{"formula": "LiHf3H8", "sg": "Pm-3m", "xc": "r2SCAN", "room-temperature resistivity [μΩ-cm]": 21.7}
{"formula": "(100) IrZnSr2O6 surface", "sg": "I4/m, no. 87", "xc": "r2SCAN", "γ_surf [J/m2]": 1.08}
{"formula": "ScSe", "sg": "P63/mmc, no. 194", "xc": "r²SCAN, intrinsic part, bands filled at 300 K", "SHC for spin along the spin-current direction (r2SCAN) [ħ/e S/cm]": 6, "intrinsic spin Hall conductivity calculated with r²SCAN [ħ/e S/cm]": -25}
{"formula": "Ta2BaO6", "sg": "Cmcm, no. 63", "xc": "r2SCAN", "atomic volume [Å³ per atom]": 13.7}